According to r2SCAN+rVV10, I4/mcm Ta5Ge3(110) on R-3 MgPdF6(01-12) (remark: this method failed a lab check: work of separation) has a work of separation of 4.94 J m-2.
At the r2SCAN+rVV10 level, the Nb3Se4(10-10)/PdGa(100) interface shows a work of separation of 1.35 J m-2, a minimum atom–atom distance between film and substrate of 2.61 Å and a work function of Nb3Se4 minus that of PdGa of -0.90 eV.